{"compound": "S segregated at the Σ5 (310)[001] symmetric tilt grain boundary in bcc W", "system": "site of lowest segregation energy, one solute atom per 0.79 nm²", "method": "r2SCAN meta-GGA", "distance between the sulfur solute and its closest tungsten neighbor [Å]": 2.35, "Bader charge on the S solute atom [e]": -1.43, "sulfur solute atomic volume from Voronoi analysis [Å^3]": 12.2}